At the LDA level, YPtBi (F-43m) shows a lowest ω_opt(Γ) (< 0 if imaginary) of 127.8 cm-1.